DFT results

| crystal | space group | system | theory | calculated band gap Eg [eV] |
|---|---|---|---|---|
| TiCo₂Al₂ | R3m | uniaxial strain ε = -3% along [0001] | DFT-PBEsol | 0.00 |